Simulation summary

Compound; Space group; Theory; Remark; Calculated band gap [eV]
DyMnO₃ (dysprosium manganite); P6₃cm; DFT-HSE06; 4f levels left out; 2.60
Hf2FePdSb2; I-42d; DFT-r2SCAN; -; 0.96
AsCa₂CdP; Cmc2₁; DFT-HSE06; -; 1.85
BiCuY₄; P2₁/m; DFT-r2SCAN; -; 0.00